Computed values

Calculations on Ti on In's site next to interstitial O in bixbyite In2O3 [Ia-3] (charge +1, on the In site with 6 O at 2.13 to 2.23 Å) with r2SCAN (remark: such values missed their lab check, which had only other elements) yield an initial-state In 3d BE shift vs. pristine bulk (one atom, 3.0 Å from defect center) of 0.52 eV, an initial-state In 3d BE shift vs. pristine bulk (one atom, 3.2 Å from defect center) of 0.29 eV, an average change in indium 3d binding energy from its perfect-crystal value for 2 atoms 3.4 Å from the defect center (initial-state approximation) of 0.42 eV, an initial-state In 3d BE shift vs. pristine bulk (one atom, 3.6 Å from defect center) of 0.43 eV and an initial-state In 3d BE shift vs. pristine bulk (one atom, 3.9 Å from defect center) of 0.30 eV.